Computed values

According to r2SCAN, the (21-30) surface of NdNiAl [P-62m] (no spin) has a surface energy γ of 1.35 J m-2.
At the r2SCAN level, ScSiO [No. 129] shows an elastic shear modulus of 61 GPa and a tensile modulus of 156 GPa.
According to r2SCAN, Ni4CoY [No. 65] has a net magnetization of 0.55 μ_B/atom.
At the r2SCAN+rVV10 level, the (100) surface of WO2F2 [No. 26] shows a VBM depth below vacuum of 9.14 eV.
According to r2SCAN, rhombohedral SmOF has a theoretical density of 7.23 g/cm³ and a ΔE vs. competing phases of -50 meV atom⁻¹. In the lab, SmOF (phase not stated) shows a density of 7.17 g/cm³.
According to HSE06, Hf24Si7CO64 [No. 111] has a theoretical SOC-corrected band gap of 6.14 eV.
At the r2SCAN+rVV10 level, InS [No. 194] shows an enthalpy of formation of -0.69 eV atom⁻¹. Measurements on InS (Pnnm) find a formation enthalpy of -138.1 kJ/mol, or -0.7157 eV/atom (298.15 K).
According to a fit to the RPA's screening (on r2SCAN's bands), As2TeSe2 [No. 12] has an inverse screening length of 1.18 Å⁻¹.
At the DD-RSH-CAM with spin-orbit coupling level, La2Si3O9 [P63/m] shows a theoretical smallest vertical gap relative to the band gap E_g, both from DD-RSH-CAM of 0.24 eV.
At the r2SCAN level, Fe3Rh3Ge2 [Pmmm] shows a theoretical density of 9.73 g/cm³, a ΔE vs. competing phases of 105 meV atom⁻¹, a cohesion energy of 5.02 eV atom⁻¹ and a N(E_F) of 0.43 per eV per atom.
According to r2SCAN, AlAu2Pd6 [No. 136] has a bulk modulus B_0 of 170 GPa.
According to r2SCAN, A15 Cr3Si has a bulk modulus B_0 of 147 GPa.
According to r2SCAN, Y2AgSe [P63/mmc] has a theoretical VBM–CBM gap of 0.00 eV.
According to r2SCAN, the (112) surface of Co2MnGe [P4/mmm] has a surface energy γ of 2.03 J m-2.
At the r2SCAN level, Sn2ZrO6 [No. 136] shows a theoretical density of 6.33 g/cm³, a ΔE vs. competing phases of 47 meV atom⁻¹ and a cohesion energy of 5.70 eV atom⁻¹.
At the r2SCAN level, an interstitial tellurium atom in GaTi8C4 [No. 87] shows a net cell magnetic moment change ΔM for one added Te atom of 0.00 μB.
At the band alignment (HSE06, as a correction to r2SCAN) level, the (100) surface of LaLuO3 [Pnma] shows a conduction-band discontinuity ΔE_C with respect to GaN (HSE06 hybrid functional) of 3.07 eV, a HSE06 valence band offset (hole barrier) from GaN of 0.09 eV and a HSE06 barrier min(Φ_e, Φ_h) for injection from GaN at the most stable surface of 0.09 eV.
At the r2SCAN level, CuCsSe4 [No. 19] shows a theoretical density of 4.69 g/cm³, a ΔE vs. competing phases of -6 meV atom⁻¹ and a cohesion energy of 2.97 eV atom⁻¹.
At the r2SCAN level, Ga5Ni3Ca2 [No. 72] shows an elastic shear modulus of 43 GPa and a tensile modulus of 111 GPa.
At the r2SCAN+U level, V2SiO5 [No. 70] shows a bulk modulus B_0 of 200 GPa.
According to r2SCAN, LiNbO3-type SnZnO3 has a theoretical density of 6.86 g/cm³, a ΔE vs. competing phases of 32 meV atom⁻¹ and a cohesion energy of 4.39 eV atom⁻¹.
According to HSE06, AgBSe2 [I-42d] has a volume of 19.1 Å³/atom.
At the r2SCAN level, In2Sr6N [No. 225] shows a bulk modulus B_0 of 26 GPa.
At the r2SCANh level, Sr16Y7Bi8SiO48 [P1] shows an enthalpy of formation of -2.62 eV atom⁻¹.